crystal & symmetry & case & theory & mean atomic volume [Å^3/atom] \\
\hline
tetragonal Zr3Co2Cu & P4/mmm, no. 123 & -0.5% equibiaxial strain in (001) & EAM (force field) & 16.1 \\